Within rev-vdW-DF2, the reaction Mo((CH3)3CN)2Cl2* + Zn(C2H5)2* → Mo((CH3)3CN)2Cl* + Zn(C2H5)2Cl* on Mo(110) (remark: this method missed its lab check; close to its periodic image, so may depend on the cell's size; the barrier may be far too high, as the path may not begin at the reactant's lowest pose; only an estimate, as no saddle converged; a reactant or product has no intact minimum) is found to have an activation barrier from the separately adsorbed reactants of 1.19 eV.